Q: What does HSE06 give for CSi4 (I-4m2, no. 119)?
A: The density of states within about 0.2 eV of the Fermi energy is 0.034 states/eV per atom.

Q: What does sX-LDA give for KHI2 (I4/mcm)?
A: The CBM effective mass is 0.76 m_e.